Calculated properties

Crystal & Symmetry & System & Functional & Remark & Result \\
\hline
Pt$_3$Ru$_3$MoTa & P-6m2 & palladium dopant on a platinum site, 1 out of 9 & HSE06 & - & electronic density of states near the Fermi level (within about 0.4 eV) 0.461 states/eV per atom \\
GaAl3P3As & - & (11-20) film, about 10 Å thick (on the ordered crystal's own axes), with N for the outermost As & HSE06 & - & ionisation energy 6.04 eV \\
Ge$_5$Si$_2$C & Pm & neutral interstitial fluorine atom, 32-site supercell, all Δμ = 0 relative to the elemental phases & r²SCAN+rVV10+SOC & doubtful: it includes the strain energy of another functional's geometry & formation enthalpy -1.98 eV \\
Pd$_6$Ca$_2$As$_3$ & P-62m & - & MGGAC & - & electronic density of states near the Fermi level (within about 0.4 eV) 0.315 states/eV per atom \\
Sc$_5$NCl$_8$ & C2/m & neutral scandium monovacancy (12-fold site), cell size N$_{atoms}$ = 28 & r²SCAN & - & largest host-atom relaxation distance 0.251 Å \\
CsRbLa2O4 & P-6m2 & (11-20) surface, 3.7 Å film & HSEsol & - & calculated band gap 3.08 eV \\
FeBiO4 & Cmmm & neutral O vacancy (4-fold site), 24-atom cell & LDA & doubtful: a label or description may not fit the structure that was computed & net spin magnetic moment per cell 17.9 Bohr magnetons \\
IrFeCa$_2$O$_6$ & C2/m & neutral iron monovacancy, cell size N$_{atoms}$ = 40 & r²SCAN & not the ground state & largest local magnetic moment (spin contribution) 3.978 Bohr magnetons \\
Co2PdNi4 & R-3m & - & GGA-PBEsol & - & electronic density of states near the Fermi level (within about 0.2 eV) 1.290 states/eV per atom; spin polarisation in the vicinity of the Fermi level -73.58 %; Hill shear modulus 107.9 GPa; Young's modulus (Voigt–Reuss–Hill average) 279.1 GPa; C$_{11}$ 400.5 GPa; C$_{12}$ 157.2 GPa \\
IrScY & P-62m & (10-10) face, film 18.3 angstroms in thickness & LDA & - & E$_{vac}$ − E$_F$ 3.14 eV \\
SnNb$_2$ & I4/mmm & (001) face, film 4.5 angstroms in thickness & GGA-PBEsol & - & surface energy γ 2.84 J m-2 \\
ordered LaIr$_2$In$_{0.5}$Ga$_{1.5}$ & P-4m2 & thallium dopant on an indium site, 1 out of 4 & HSE06 & - & electronic density of states near the Fermi level (within about 0.4 eV) 0.357 states/eV per atom \\
La$_2$PTe & R3m & (11-20) face, film 8.5 angstroms in thickness & HSE06 & - & electronic density of states near the Fermi level (within about 0.2 eV) 0.372 states/eV per atom \\
Rh$_5$Ru$_4$ & I4/mmm & - & vdW-DF3-opt1 & - & electronic density of states near the Fermi level (within about 0.2 eV) 0.948 states/eV per atom \\
In7GaSe8 & R3m & - & PET-MAD-S 1.6+D3(BJ) (machine-learned potential) & - & Hill shear modulus 16.39 GPa; Young's modulus (Voigt–Reuss–Hill average) 41.64 GPa; C$_{11}$ 72.86 GPa; C$_{12}$ 24.32 GPa; C$_{13}$ 12.54 GPa; C$_{33}$ 41.72 GPa \\
CsCl-type InLa & Pm-3m & - & r²SCAN & - & electronic density of states near the Fermi level (within about 0.4 eV) 0.603 states/eV per atom \\
CoTeMoO$_6$ & P2$_1$2$_1$2 & 2D sheet, 2-layer & HSE06 & not the ground state & average electron effective mass 1.04 m_0 \\
ScSiGeTaO$_8$ & I-4m2 & - & GGA-PBEsol & - & average electron effective mass 1.81 m_0 \\
Zr4GaSnC2 & P-6m2 & (11-20) surface, 8.3 Å film & HSE06 & doubtful: it includes the strain energy of another functional's geometry & surface energy γ 2.11 J m-2 \\
Ni3Al3Ga & R-3m & - & r²SCAN & - & V/N 13.1 Å3/atom \\
Ag$_3$Ba$_5$ & P6$_3$/mcm & calcium dopant on a barium site (14-fold site), 1 out of 20 & r²SCAN & - & electronic density of states near the Fermi level (within about 0.4 eV) 0.966 states/eV per atom \\
AlNb$_2$Sc & P4/mmm & titanium dopant on a scandium site, 1 out of 8 & HSE06 & - & electronic density of states near the Fermi level (within about 0.4 eV) 0.632 states/eV per atom \\
NiCu2Sn4 & C2/m & (001) surface, 5.1 Å film & BEEF-vdW & doubtful & electronic density of states near the Fermi level (within about 0.2 eV) 0.346 states/eV per atom \\
CdHg3S2TeSe & Amm2 & - & Stillinger-Weber (force field) & - & compression modulus 55 GPa \\